Simulation summary

We ran r2SCAN+rVV10 on NF₃ on the unpassivated (111) face of bixbyite-phase Y₂O₃ (coverage 0.52 × 10¹⁴ cm⁻², molecular state) (remark: at best metastable, as a reacted form is lower in r2SCAN+rVV10) and found that its shortest interfacial F-Y bond, adsorbate F to substrate Y is 2.82 angstrom, its shortest interfacial N-Y bond, adsorbate N to substrate Y is 2.83 angstrom and its largest change in fluorine-nitrogen bond length on adsorption is -0.041 angstrom.